First-principles data

Formula, System, Theory, Remark, Result
HF-induced splitting of GeH(SiH₃)₂-OH (SiGe model cluster) at its Ge–O bond with H₃O⁺ as co-reactant under aqueous conditions, "3 further explicit waters, etchant at 1 mol/L, its parts already together, associative path", r²SCAN-D4/SMD//B3LYP-D4, "this method missed its lab check; no saddle was found, so a constrained structure stands in for it", free energy of the second transition state (Ge–O bond breaking) relative to the isolated reactants at 25 °C 19.4 kJ mol⁻¹
Si–N bond cleavage in SiF₃-N(CH₃)₂ (a cluster model of SiCN) by HF in aqueous solution, "3 further explicit waters, etchant at 1 mol/L, associative path", ωB97M-V/C-PCM//B3LYP-D4, "this method missed its lab check; in ωB97M-V/SMD it lies below a neighboring minimum, so is no barrier from that side", ΔG(separated reactants → TS2) at 25 °C with 2 H transfers in TS2 19.4 kJ mol⁻¹
Si–Si bond scission by OH⁻ in water for the silicon model cluster Si(SiH₃)F₂–SiH₃, "6 further explicit waters, etchant at 1 mol/L, associative path", r²SCAN-D4/SMD//B3LYP-D4, this method missed its lab check; the vibrations don't confirm a saddle, "ΔG(TS2, Si–Si cleavage) vs. separated reactants at 25 °C -9.8 kJ mol⁻¹"
"HF₂⁻ attack on the Ge-Ge bond of Ge(OH)-Ge in water, at a corner site of a ten-atom Ge cluster capped with H that models a Ge(111) surface", "3 further explicit waters, etchant at 1 mol/L, associative path", ωB97M-V/C-PCM//B3LYP-D4, "this method missed its lab check; no saddle was found, so a constrained structure stands in for it", G_TS2 − ΣG(isolated reactants) at 25 °C (cleavage of the Ge–Ge bond and transfer of H) 107.1 kJ mol⁻¹
Si–O bond cleavage in Si(OH)F₂-OSiH₃ (a cluster model of SiO₂) by HF in aqueous solution, "6 further explicit waters, etchant at 1 mol/L, associative path", LC-ωPBE-D3(BJ)/SMD//B3LYP-D4, "this method missed its lab check; in ωB97M-V/SMD it lies below a neighboring minimum, so is no barrier from that side", "ΔG‡(TS2, H transfer) measured from the separated reactants at 25 °C 30.9 kJ mol⁻¹"
aqueous etching of the Ge-O bond in a Ge(GeH₃)₂(OH)-OGeH₃ cluster modelling native germanium oxide by anionic HF₂⁻, "3 further explicit waters, etchant at 1 mol/L, associative path", ωB97M-V/C-PCM//B3LYP-D4, "this method missed its lab check; no saddle was found, so a constrained structure stands in for it; in ωB97M-V/SMD it lies below a neighboring minimum, so is no barrier from that side", free energy of the second transition state (Ge–O bond breaking) relative to the isolated reactants at 25 °C 38.2 kJ mol⁻¹
"aqueous cleavage of the Si-Ge bond of Si(OH)-Ge at a corner of a ten-atom cage cut from silicon and capped with H, as on a (111) face, with Si elsewhere (a cluster model of SiGe) by F⁻", "3 further explicit waters, etchant at 1 mol/L, associative path", PBE0-D3(BJ)/SMD//B3LYP-D4, "this method missed its lab check; no saddle was found, so a constrained structure stands in for it", free energy of the second transition state (Si–Ge bond breaking) relative to the isolated reactants at 25 °C 47.4 kJ mol⁻¹
the aqueous cleavage of the Si-Si bond of Si(SiH3)2(OH)-SiH3 (a cluster model of silicon) by water, "6 further explicit waters, in pure water, associative path", ωB97M-V/SMD//B3LYP-D4, this method missed its lab check, "ΔG‡(TS2, H transfer) measured from the separated reactants at 25 °C 95.4 kJ mol⁻¹"